InGaZnO4 (amorphous, quench rate = 3 K/ps), Zn atom (bonded to 4 O; 2.54 Å from the defect) at interstitial H (charge +1; as a hydroxyl; nearest metals Zn at 2.4 Å, Zn at 2.5 Å, In at 2.7 Å, Ga at 2.7 Å and Zn at 2.8 Å) by r2SCAN (remark: such values missed their lab check; a learned potential made the glass; includes a lasting rearrangement of the glass) -> ⁶⁷Zn quadrupole coupling constant (C_Q) -15.8 MHz, electric field gradient asymmetry parameter 0.67